compound & space group & system & functional & thermopower at 600 K for a doping level of 1e+18 cm⁻³ [uV/K] & thermopower at 600 K for a doping level of 1e+19 cm⁻³ [uV/K] & thermopower at 600 K for a doping level of 1e+20 cm⁻³ [uV/K] & thermopower at 600 K for a doping level of 1e+21 cm⁻³ [uV/K] \\
\hline
PtN2S2 & C2/m & holes & HSE06+SOC & 852 & 653 & 455 & 256 \\